Computed values

With DFT (PBEsol), we obtain for Ga<sub>2</sub>STe<sub>2</sub> (space group Cc, no. 9) a mean atomic volume of 28.1 Å^3/atom.
With DFT (PBEsol), we obtain for Sn<sub>2</sub>CdZnP<sub>2</sub>As<sub>2</sub> (space group C2, no. 5) a mean atomic volume of 25.0 Å^3/atom.
Calculations on B<sub>7</sub>P<sub>2</sub>N<sub>3</sub>Sb<sub>2</sub> (space group R3m, no. 160) with GAM yield a mean atomic volume of 11.0 Å^3/atom.
With DFT (PBEsol), we obtain for AgCuBa<sub>2</sub>C (space group P4/mmm, no. 123) a mean atomic volume of 24.8 Å^3/atom.
Calculations on AuK<sub>3</sub>Rb<sub>2</sub>O<sub>2</sub>Te (space group Pmm2, no. 25) with SevenNet-0 (machine-learned potential) yield a mean atomic volume of 32.1 Å^3/atom.
With r2SCAN+rVV10, we obtain for beryllium monosulfide (space group P4<sub>2</sub>/mnm, no. 136) a mean atomic volume of 15.0 Å^3/atom.
With SevenNet-l3i5 (machine-learned potential), we obtain for Zr<sub>2</sub>CB (space group P4mm, no. 99) a mean atomic volume of 13.9 Å^3/atom.
Calculations on SnSrBa<sub>2</sub>O (space group P4/mmm, no. 123) with HISS yield a mean atomic volume of 30.7 Å^3/atom.